{"formula": "Zn2AuInO4", "sg": "P-6m2", "xc": "DFT-r2SCAN", "modulus of rigidity [GPa]": 39, "E [GPa]": 108}
{"formula": "Mg2NiO3", "sg": "P-3m1", "xc": "r2SCAN+U", "modulus of rigidity [GPa]": 126, "E [GPa]": 306}
{"formula": "Rb3Cu2O5", "sg": "Cmcm", "xc": "r2SCAN+U", "modulus of rigidity [GPa]": 10, "E [GPa]": 27}
{"formula": "MnRu3Si4", "sg": "Im-3m", "xc": "DFT-r2SCAN", "modulus of rigidity [GPa]": 108, "E [GPa]": 286}
{"formula": "Cd6BeCoCr16S32", "sg": "Pmm2", "xc": "DFT-r2SCAN", "modulus of rigidity [GPa]": 38, "E [GPa]": 100}
{"formula": "Co6NiPd", "sg": "Fm-3m", "xc": "DFT-r2SCAN", "modulus of rigidity [GPa]": 78, "E [GPa]": 208}
{"formula": "Cu3ZnBeO5", "sg": "Cm", "xc": "r2SCAN+U", "modulus of rigidity [GPa]": 37, "E [GPa]": 103}
{"formula": "SrMnN", "sg": "Cmcm", "xc": "DFT-r2SCAN", "modulus of rigidity [GPa]": 24, "E [GPa]": 62}
{"formula": "Zr2Mn3Ga", "sg": "P63/mmc", "xc": "DFT-r2SCAN", "modulus of rigidity [GPa]": 70, "E [GPa]": 166}
{"formula": "Ta2NbO8", "sg": "P-1", "xc": "DFT-r2SCAN", "modulus of rigidity [GPa]": 65, "E [GPa]": 176}
{"formula": "Cu5MgO8", "sg": "P-1", "xc": "DFT-r2SCAN", "modulus of rigidity [GPa]": 51, "E [GPa]": 133}
{"formula": "Ag4TeO5", "sg": "I-4m2", "xc": "DFT-r2SCAN", "modulus of rigidity [GPa]": 29, "E [GPa]": 77}
{"formula": "Ti2P", "sg": "Pnma", "xc": "DFT-r2SCAN", "modulus of rigidity [GPa]": 92, "E [GPa]": 233}
{"formula": "NiGa", "sg": "P213", "xc": "DFT-r2SCAN", "modulus of rigidity [GPa]": 71, "E [GPa]": 186}
{"formula": "HfFe4Al8", "sg": "I4/mmm", "xc": "DFT-r2SCAN", "modulus of rigidity [GPa]": 96, "E [GPa]": 231}
{"formula": "LaCu2MnFeTc3O12", "sg": "P1", "xc": "r2SCAN+U+rVV10", "modulus of rigidity [GPa]": 96, "E [GPa]": 252}